Computed values

r2SCAN run on La2Cu3AgAs4 (space group P-4m2) finished: unscreened Drude plasma energy = 3.94 eV, minimum unscreened plasma energy over polarizations = 0.89 eV, lowest plasmon energy ħω_pl = 14.10 eV, solar absorptance αs (opaque) = 48 %, visible transmittance T_vis at a film thickness of 10 nm = 22 %, width of the energy range where the principal components of Re ε differ in sign = 0.55 eV
r2SCAN run on Rb2Zn5P4 (space group Cmcm) finished: formation energy from the elements = -0.44 eV/atom
r2SCAN run on orthorhombic AuGeSi (space group Amm2) finished: ρλ along the worst axis = 98.4 ×10⁻¹⁶ Ω m²
r²SCAN+rVV10 run on triclinic C₂₄H₂₀Mn₃N₁₀O₁₀ (space group P1̄) finished: me* (DOS) = 6.8 m₀, effective density of states in the conduction band at 300 K = 4.4e+20 cm^-3, separation between the lowest conduction band and the next one of the same spin = 0.02 eV, exchange splitting between the conduction band minima of the two spin channels = 0.02 eV, effective hole mass = 27 m₀, hole DOS effective mass = 9.1 m₀
r2SCAN run on PdIr2F9 (space group P321), 193Ir Mössbauer spectrum finished: δ(Ir) relative to metallic Ir = -2.45 mm/s
HSE06 run on Sc2VO4(AsO4) (space group I-4m2) finished: calculated lowest direct bandgap = 4.77 eV, calculated electronic band gap Eg with SOC included = 4.77 eV
r²SCAN+U run on triclinic Li₃V₅O₁₀ (space group P1̄) finished: CBM effective mass = 5.60 m₀
r2SCAN run on Fe13Zn3 (space group Amm2) finished: total magnetic moment per atom = 2.13 μB/atom
r²SCAN+rVV10 run on tetragonal diindium pentatelluride (space group I4/m) finished: energy offset between the first and second valence bands = 0.23 eV
r2SCAN run on tetragonal V₂CuGa (space group P4/mmm) finished: relative change in magnetic moment per unit volumetric strain, (dM/M)/(dV/V) = 2.08, incompressibility K = 141 GPa
r2SCAN run on tetragonal W₂Ru₅ZnB₂ (space group P4/mbm) finished: principal component of the electric field gradient at the boron site = 0.37 ×10²¹ V/m², EFG asymmetry parameter η at the B site = 0.56, B quadrupolar coupling constant CQ (absolute value) = 0.367 MHz, position of the highest-frequency peak in the boron NQR spectrum = 0.193 MHz
r2SCAN run on hexagonal Sr₆RhGa₂ (space group P6̄2m) finished: absorption cross section per unit volume of a small sphere in water from 400 to 700 nm = 32 μm²/μm³, absorption cross section per unit volume of a small sphere in water from 700 to 1350 nm = 6.0 μm²/μm³
r2SCAN run on triclinic cadmium pyrophosphate (space group P1̄) finished: formation energy from the elements = -2.13 eV/atom
r²SCAN+U run on triclinic Na₃CoO₃ (space group P1̄) finished: average Bader volume per Na atom = 8.9 Å3, average Bader volume per Co atom = 11.4 Å3, average Bader volume per O atom = 19.0 Å3
r2SCAN run on EuCuF6 (space group R-3) finished: mean atomic volume = 14.0 Å^3/atom
r2SCAN run on orthorhombic Hf₂Pd₅Pt (space group Pbam) finished: density of states at the Fermi level with spin-orbit coupling = 0.11 per eV per atom